rev-vdW-DF2 predicts that the band of the O-H stretch of hydrogen-bonded OH bonded to Si (the higher in wavenumber of 2 such; one mode per cell) at the reacting site after the step O-H* + SiMe3(NMe2) → O-SiMe3* + HNMe2 on α-quartz SiO2(0001) with 9.7 geminal silanols per nm² (1.4 nm² cell) (remark: the product may have lower forms) has a mean length of the stretching bonds of 0.988 Å.
ωB97M-V//r2SCAN+rVV10 predicts that the ligand transfer F* + AlCl(CH3)2 → CH3* + AlFCl(CH3), which hands CH3 to a top Hf atom (originally bonded to 5 F and 3 O) on fluorinated monoclinic HfO<sub>2</sub>(-111) surface at a F coverage of 18.3 nm⁻² (periodic surface cell, 1.31 nm² in area) (remark: not checked against measurements; the starting site has a lower form; the surface is metastable, as it has a lower form) has an energy of the most strongly bound state found (relative to the separated reactants) of -1.53 eV.